First-principles data

Crystal & Space group & System & Theory & Electron affinity [eV] \\
\hline
orthorhombic Na5InO4 & Pmmn & (010) slab, film 15.2 angstroms in thickness & r2SCAN+D4 & 1.9 \\